According to hybrid DFT (HSE06), Sc5AgSeS7 (space group R3m) has a unit cell dimension a of 7.651 Å, a c of 18.66 Å, a D_calc of 3.350 g/cm³ and an avg. NN distance r_NN of 2.513 Å.

According to hybrid DFT (HSE06), Fe4IrCuGe2 (space group P-4m2, No. 115) has a density of states within about 0.2 eV of the Fermi energy of 0.304 states/eV per atom, a degree of spin polarisation around E_F of -8.30 % and a maximum spin magnetic moment on a single atom of 3.124 μ_B.

At the hybrid DFT (HSE06) level, 2H-strontium nickelate ((11-20) biaxial strain, ε = +0.8%) (remark: doubtful) shows a conduction-band effective mass of 1.28 m0.

At the optB88-vdW level, Zr2GaB (space group R-3m, No. 166) ((11-20) biaxial strain, ε = +0.5%) shows a density of states within about 0.2 eV of the Fermi energy of 0.508 states/eV per atom and a mean Fermi velocity ⟨v_F⟩ of 4.304 10⁵ m/s.

According to PET-OMat-S (machine-learned potential), AcRuCoO6 (space group P-31c) has a G_H of 42.23 GPa, an E_VRH of 114.1 GPa, a highest Γ-point phonon frequency of the simulation cell of 669.7 cm⁻¹, an energy difference ΔE with respect to the P312 ordered configuration of -0.150 meV per atom, a Poisson's ratio ν_H in the Hill approximation of 0.351 and a polycrystalline P-wave velocity of 5.258 km s⁻¹.

According to SevenNet-l3i5 (machine-learned potential), HfRu2TiN2 (space group Pm, No. 6) has an enthalpy of formation of -0.66 eV per atom.

According to hybrid DFT (HSE06), Hf3Si2 (space group P4/mbm, No. 127) has a density of states within about 0.2 eV of the Fermi energy of 0.458 states/eV per atom.

According to rev-vdW-DF2, Ga2IBr (space group C2/m, No. 12) ((001) biaxial strain, ε = -1.6%) has a mean atomic volume of 34.3 Å³/atom.

According to DFT (r2SCAN), WCrPt6 (space group Pmm2, No. 25) has a mean atomic volume of 15.1 Å³/atom.

According to DFT-PBEsol, AgRhGeS4 (space group Imma, No. 74) has an absorption edge at α = 10 μm⁻¹ of 1.484 eV, an optical reflectance for 589 nm light of 41.53 %, an index of refraction at 589 nm of 4.210, an extinction coefficient k at 589 nm of 1.288, an index of refraction at 193 nm of 1.931 and an extinction coefficient k at 193 nm of 1.929.

According to SevenNet-0 (machine-learned potential), magnesium metatitanate (MgTiO3) (space group I4/m, No. 87) has a G_H of 29.97 GPa, an E_VRH of 73.87 GPa, a c11 of 75.20 GPa, a c12 of 1.88 GPa, a c13 of 40.21 GPa and a c33 of 165.9 GPa.

According to DFT (r2SCAN), Cd2LaAuTe4 (space group P2/m, No. 10) has an enthalpy of formation of -0.67 eV per atom.